DFT results

## phosphorus–rhodium neutral-atom pair in isolation, energies in the center-of-mass system, collision at zero impact parameter, lowest state found
scalar-relativistic PBE0 results
remark: not checked against measurements
distance of closest approach (at 1000 eV): 0.538 Å
distance of closest approach (at 3000 eV): 0.3668 Å

## Zr2CuSi4 (#63), DFT-r2SCAN optimised structure, c0 < a0 < b0
LAK results
mean Fermi velocity: 5.67 ×10⁵ m/s

## ZrMoP (#189), structure optimized with r2SCAN
DFT-r2SCAN results
mean Fermi velocity: 3.27 ×10⁵ m/s

## β-Si3N4(0001) with mixed OH/NH termination (6.0 and 6.0 groups per nm², respectively), tricarbonyl(trimethylenemethane)ruthenium adsorbed on a full inhibitor layer of bis(dimethylamino)dimethylsilane (bound by SiMe2(NMe2)2 + H* → SiC4H12N* + C2H7N; 2.0 per nm²), supercell area 1.50 nm², p_gas = 10 Pa
transition-state theory on rev-vdW-DF2//r2SCAN+rVV10 results
remark: not checked against measurements; the slab has a lower form; with estimated vibrations
log10 of the equilibrium fractional coverage by the intact molecule, ignoring reactions (250 °C): -11.1

## rock salt AlN with Ca on 8.33% of the cation sites and V on 4.17% of the cation sites, stress-free, one quasi-random Al42Ca4V2N48 cell
DFT-PBEsol results
remark: not checked against measurements
lattice constant a: 4.129 Å

## amorphous ternary oxide containing indium and gallium in a mole ratio of 1 to 1, O atom (bonded to 3 In and 1 Ga; 3.84 Å from the defect) at an O vacancy (charge +2; the missing O was bonded to 3 In and 1 Ga; nearest metals In at 2.2 Å, Ga at 2.3 Å, In at 2.5 Å, In at 2.6 Å and Ga at 3.8 Å)
LAK on r2SCAN geometries results
remark: such values missed their lab check; a learned potential made the glass
quadrupole coupling C_Q of ¹⁷O: 3.47 MHz

## wz-GaN with a cation-site Sc concentration of 50%, (0001) film, in-plane biaxial strain -2%, a single quasi-random Ga24Sc24N48 configuration
DFT (LDA) results
remark: not checked against measurements
longitudinal sound speed along c at open circuit: 6.78 km/s

## cleavage of the Ga(SiH3)–SiH3 bond in gas-phase Ga(SiH3)2
r2SCAN-D4//ωB97X-D3(BJ) results
remark: not checked against measurements
bond dissociation energy at 0 K: 1.56 eV